Simulation summary

crystal & case & method & remark & bond length Ga-H [Å] & shortest bond length Ga-O [Å] & longest bond length Ga-O [Å] \\
\hline
clean (010) surface of β-Ga2O3 & surface Ga atom (bonded to H and 3 O; 0.1 Å above the adsorbate-free surface's top heavy atom) beside the adsorbed product of the step H2 → H* + H* (H2 dissociates at a bond to H), coverage 0.73 per nm² & r²SCAN+rVV10 & the surface is metastable, as it has a lower form; the product may have lower forms & 1.53 & 1.86 & 1.93 \\